With DFT-r2SCAN, we obtain for BaCr2H6 in Cmmm a mean atomic volume of 11.8 Å³/atom.
With DFT-r2SCAN, we obtain for Pb2Th5O12 in C2/m a calculated density of 9.43 g/cm³, an E_compound − E_competing phases of 52 meV atom⁻¹ and an E_coh of 7.18 eV per atom.
With DFT-HSE06, we obtain for CsCu3CdF12 in R-3m a mean atomic volume of 16.6 Å³/atom.
With DFT-r2SCAN, we obtain for MnCo2H3 in Cmmm a ΔHf of -0.01 eV per atom.
Calculations on half-Heusler LiMgP in F-43m with PBEsol's bands and phonons, by Fröhlich's formula yield a dimensionless Fröhlich electron–phonon coupling for the carrier type with the stronger coupling of 0.8.
Calculations on Cs3Fe4(PO4)4 in Pm with DFT-r2SCAN (remark: the magnetic order is undecided) yield a maximum atomic magnetic moment μ_max of 3.45 μ_B, a saturation magnetic polarisation Js of 0.20 T, an abs(P(EF)) of 30 % and an energy gain of the FM state over the most stable alternative spin configuration of -2 meV per magnetic atom.
With r²SCAN+U, we obtain for FeMg2O6W in P1 a calculated density of 5.88 g/cm³.
With DFT-r2SCAN, we obtain for AlFeMn2Ni4 in P4/mmm a calculated density of 7.37 g/cm³, an E_compound − E_competing phases of 57 meV atom⁻¹, an E_coh of 4.46 eV per atom and a DOS at the Fermi level of 0.75 per eV per atom.
With DFT-HSE06, we obtain for La2Te3 in R-3c a calculated smallest direct gap of 1.54 eV. In the lab, La2Te3 (I-43d) shows a band gap of 1.4 eV.
With r²SCAN+rVV10, we obtain for CoCr2Se4 in C2/m a calculated density of 6.09 g/cm³ and an E_coh of 4.01 eV per atom.
With DFT-r2SCAN, we obtain for BaHg2Sn2 in P4_2/mnm a net spin moment of 0.00 μ_B/atom.
With DFT-r2SCAN, we obtain for Co3K2S4 in Ibam a ΔHf of -0.84 eV per atom.
With DFT-r2SCAN, we obtain for Au2InNa in Fm-3m a calculated E_gap of 0.00 eV.
Calculations on Gd2Mg7Ru in P4/mmm with DFT-r2SCAN yield a mean atomic volume of 23.2 Å³/atom.
Calculations on HgO2Tl2 in C2/m with rev-vdW-DF2 yield a mean atomic volume of 22.9 Å³/atom.
Calculations on NdN in Fm-3m with DFT-HSE06 (remark: 4f levels left out) yield a calculated smallest direct gap of 0.66 eV.
With r²SCAN+rVV10, we obtain for I2LuO2Y in P4mm a net spin moment of 0.00 μ_B/atom.
With DFT-r2SCAN, we obtain for DyLiS2 in R-3m (remark: 4f moments left out) a net spin moment of 0.00 μ_B/atom.
With DFT-r2SCAN, we obtain for SrBe2F6 in Fmm2 a ΔHf of -3.70 eV per atom.
With DFT-r2SCAN, we obtain for CuMnTe2 in Pca2_1 a net spin moment of 1.00 μ_B/atom.
Calculations on GdHSe in P-6m2 with DFT-r2SCAN yield a calculated density of 7.63 g/cm³ and an E_coh of 4.60 eV per atom.
With DFT-PBE, we obtain for SnS in P213 a calculated E_gap of 1.16 eV. As measured, SnS (orthorhombic, Pnma) has a band gap of 1.08 eV.
Calculations on I6SnSr2 in P-3m1 with r²SCAN+rVV10 yield a mean atomic volume of 43.6 Å³/atom.
Calculations on Ru2SiTe4 in Fd-3m with DFT-r2SCAN yield a net spin moment of 0.00 μ_B/atom.